When Mg2Cd4S3Se3 [P3m1] (at 4.5 GPa) is calculated with B3PW91, the calculated minimum vertical band gap is 2.554 eV.

We ran r²SCANh on InP [P4₂/mnm] and found that its calculated minimum vertical band gap is 1.675 eV. In experiments on InP (zincblende, F-43m), the band gap is 1.34 eV (300 K).

We ran DD-r²SCANH on Cs₄AuCuAs₂ [C2/m] (at 8 GPa) and found that its calculated minimum vertical band gap is 1.568 eV.

We ran RS-DDH+SOC on SrPbHf₂O₆ [Imm2] (lattice parameters set to BaPbHf₂O₆ values) and found that its calculated minimum vertical band gap is 5.133 eV.

When Hf2TiSiO8 [Cmm2] is calculated with LDA+U, the calculated minimum vertical band gap is 2.348 eV.

We ran DFT-HSE06 on Ge₂CN₄ [Aea2] and found that its calculated minimum vertical band gap is 5.269 eV.

When InSeF [P63mc] is calculated with rMGGAC, the calculated minimum vertical band gap is 1.290 eV.

We ran r²SCAN50 on BSi₂P [I4̄2d] and found that its calculated minimum vertical band gap is 2.948 eV.